DFT results

amorphous InGaZnO4 of low density (4.75 g/cm³), O atom (bonded to 1 In, 1 Ga and 1 Zn; 3.41 Å from the defect) at an O vacancy holding one H (charge -1; as H on metal; the missing O was bonded to 2 In and 1 Ga; nearest metals Ga at 1.6 Å, In at 2.3 Å, Ga at 3.3 Å, In at 3.6 Å and In at 3.7 Å) by HSE06 on r2SCAN geometries (remark: such values missed their lab check; a learned potential made the glass; metals trap two of the electrons, and in HSE06 such forms are almost never as stable as charge +1) → ¹⁷O C_Q 4.94 MHz